Calculated properties

DFT-PBEsol predicts that the band of the bend of OH bonded to Hf and Si (mixed with the Si-O stretch of OH bonded to Si; bend of OH bonded to Si; the higher in wavenumber of 2 such; 2 modes per cell) at the reacting site before the step Hf-O-H* + InMe3 → Hf-O-InMe2* + CH4 (earlier: HfCl4 binds at O-H and loses Cl as HCl, then H2O replaces the grafted group's Cl with OH, releasing HCl (three times)) on α-cristobalite SiO2(101) surface with 4.9 single silanol groups per nm² (1.6 nm² per periodic cell) (remark: not checked against measurements; rough, from few k-points) has an infrared intensity (per cell, summed over both in-plane directions) of 430 km/mol.